Simulation summary

formula  space group  system  method  magnetic moment [μB/atom]
CdNiFe4O8  R3m  on the lattice of MgNiFe4O8  LAK  1.57
Co10As4P  R-3m  -  PBE  0.00